First-principles data

DFT (PBEsol) run on a single W adatom on Ti(0001) under 1.5% of biaxial tension (remark: functionals disagree on its spin) finished: shortest distance to an Ti atom at the transition state of the lowest-barrier hop = 2.30 Å, height above the topmost atom of the clean surface at the saddle point of the lowest-barrier hop = 1.50 Å, adatom spin moment magnitude (Hirshfeld) at the lowest-barrier hopping saddle point = 0.01 Bohr magnetons